formula; case; method; remark; shortest N_ads–Ta_surf bond distance [Å]; largest-magnitude change in N-H bond length on adsorption (signed) [Å]
NH3 adsorbed on bare cubic TaN(100), distorted; coverage 0.65 per nm², intact; r2SCAN+rVV10; "the thin slab distorts; the surface is metastable, as it has a lower form"; 2.27; 0.005